Calculated properties

orthorhombic RaBaFe2O5 in No. 71 | r2SCAN | net magnetic moment 0.00 μB per atom
rhombohedral Li2OsVO6 in No. 146 | r2SCAN | net magnetic moment 0.00 μB per atom
tetragonal Ta11Re2Os3Se2 in No. 99 | r²SCAN+rVV10 | net magnetic moment 0.00 μB per atom
monoclinic zirconium tritelluride (ZrTe3) in No. 11 | vdW-DF-cx | net magnetic moment 0.00 μB per atom
Y3Os2Si3 in Cmcm | r2SCAN | net magnetic moment 0.00 μB per atom
rhombohedral Na2CuIr2S5 in No. 160 | r2SCAN | net magnetic moment 0.00 μB per atom
cubic Pt2Bi in No. 227 | r2SCAN | net magnetic moment 0.00 μB per atom
cubic LiSc2Al in No. 225 | PBE | net magnetic moment 0.00 μB per atom
monoclinic RuVO5 in No. 15 | r²SCAN+U | net magnetic moment 0.00 μB per atom
hexagonal Tl2W3Mo3Te6 in No. 174 | r2SCAN | net magnetic moment 0.00 μB per atom
trigonal Li2ThN2 in No. 164 | r2SCAN | net magnetic moment 0.00 μB per atom
monoclinic FeThI5Br in No. 9 | r²SCAN+U (remark: the magnetic order is undecided) | net magnetic moment 0.00 μB per atom
tetragonal CrPuO6 in No. 84 | r²SCAN+U (remark: the magnetic order is undecided) | net magnetic moment 0.25 μB per atom
cubic AgMn2Te4 in No. 227 | r2SCAN | net magnetic moment 1.01 μB per atom
TaB4 in Cmcm | r2SCAN | net magnetic moment 0.00 μB per atom
orthorhombic Be2SiON2 in No. 36 | r2SCAN | net magnetic moment 0.00 μB per atom
cubic Ti3TcN in No. 221 | r2SCAN | net magnetic moment 0.12 μB per atom
monoclinic PtSeS in No. 7 | r²SCAN+rVV10 | net magnetic moment 0.00 μB per atom
cubic Ti7N8 in No. 225 | PBE | net magnetic moment 0.00 μB per atom
monoclinic Rb3InH6 in No. 14 | r2SCAN | net magnetic moment 0.00 μB per atom
NiReF6 in R-3 | PBE+U | net magnetic moment 0.12 μB per atom
Li2PdSi in F-43m | r2SCAN | net magnetic moment 0.00 μB per atom
triclinic AgCdSi3As5 in No. 1 | r2SCAN | net magnetic moment 0.00 μB per atom
cubic strontium selenite (SrSeO3) in No. 198 | r2SCAN | net magnetic moment 0.00 μB per atom
tetragonal TcCl2F2 in No. 113 | r2SCAN | net magnetic moment 0.00 μB per atom
zircon-type erbium orthovanadate | r2SCAN (remark: 4f moments left out) | net magnetic moment 0.00 μB per atom
orthorhombic CaYRu2B4 in No. 31 | r2SCAN | net magnetic moment 0.00 μB per atom
monoclinic (SCl2F)(AsF6) in No. 4 | r²SCAN+D4 | net magnetic moment 0.00 μB per atom
Ca3Ru6Al2Ge4 in I4/mmm | r2SCAN | net magnetic moment 0.00 μB per atom
monoclinic Lu4Ni in No. 14 | PBE | net magnetic moment 0.00 μB per atom
orthorhombic LiPb2O2Cl in No. 36 | r²SCAN+rVV10 | net magnetic moment 0.00 μB per atom
tetragonal Cs2Hg3Te4 in No. 135 | r²SCAN+rVV10 | net magnetic moment 0.00 μB per atom